Calculated properties

crystal & space group & case & functional & result & experiment \\
\hline
elemental ruthenium & - & at a pressure of 5 GPa & MS2 & calculated band gap 0.0 eV & Ru (hexagonal, P63/mmc) at ambient pressure: band gap = 0 eV (a metal, no gap) \\
Sn2LiAg3H4 & C2 & - & DFT (PBEsol) & volume 14 Å³ per atom & - \\
RuCoNi$_3$Al$_5$ & No. 38 & - & DFT (PBEsol) & density of states within about 0.2 eV of the Fermi level 0.506 states/eV per atom; spin polarisation near the Fermi level -2.70 %; largest spin moment on one atom 0.495 μB & - \\
Rb$_2$CaHfSe$_4$ & No. 12 & +3.6% axial strain along [100] at fixed cross-section & HSE06@PBE & calculated smallest direct gap 1.982 eV & - \\
Sc$_2$SnSiO$_7$ & No. 8 & - & HSEsol & calculated band gap 5.7 eV & - \\
ordered Sn$_{0.5}$Ge$_{0.5}$Te & No. 123 & biaxially strained by +2% in the (100) plane & RPBE & volume 32 Å³ per atom & - \\
WMoS4 & P-6m2 & +3% biaxial strain in the (0001) plane & LDA+SOC & hole mass (harmonic mean over directions) 0.573 m_e & - \\
strontium zirconium trioxide & No. 38 & - & HSE06@PBE & calculated band gap 5.3 eV & - \\